Computed values

* cubic Al(110)/cubic La2Zr2O7(110) junction: r²SCAN+rVV10 smallest cross-interface atomic separation 1.81 Å, interface dipole Δ 1.78 eV
* tetragonal In(101)/hexagonal Ta2GaC(0001) junction: r²SCAN+rVV10 work of separation 3.20 J m⁻², smallest cross-interface atomic separation 2.93 Å, ΔΦ (In relative to Ta2GaC) -1.09 eV
* K0.5Na0.5TaO3/Ba0.5Ca0.5TiO3 heterojunction on Ba0.5Ca0.5TiO3(001): a dielectric-dependent hybrid+SOC (remark: this method failed a lab check: barrier for electrons) conduction band step from K0.5Na0.5TaO3 to Ba0.5Ca0.5TiO3 -0.196 eV
* Pbcm TlF(100) on F-43m ZnTe(110): r²SCAN+rVV10 with HSE06 band edges valence band step from ZnTe to TlF -0.715 eV, conduction band step from ZnTe to TlF 0.746 eV